compound & symmetry & system & theory & remark & energy of formation [eV] \\
\hline
Br$_4$LiSb & R-3m & V$_\text{Br}^{0}$ (next to 3 Li), 24 atoms per supercell, pure elements as reference & PBEsol+D3(BJ) & doubtful: it includes the strain energy of another functional's geometry & -2.1 \\